First-principles data

* MnFeCo₂Ni₄ (P4̄m2), Au on the Ni site (Au_{Ni}) (next to 4 Co, 2 Fe, 2 Mn and 4 Ni), on 1 of 16 sublattice sites: PBEsol energy of substitution 0.63 eV
* KO3I (P21/m): HSE06 computed band gap 4.05 eV [observed: KO3I (P1): optical gap 4.02 eV (single crystal, 298 K, optical absorption edge)]
* CrGaAl₂ (I4/mmm): optB88-vdW electronic density of states near the Fermi level (within about 0.4 eV) 0.381 states/eV per atom, highest spin moment of any atom 1.761 μB
* Sr2Au5Al5 (Pmmm), Ga substituting for Al (next to 3 Al and 5 Au), 1 in 10: PBEsol electronic density of states near the Fermi level (within about 0.4 eV) 0.375 states/eV per atom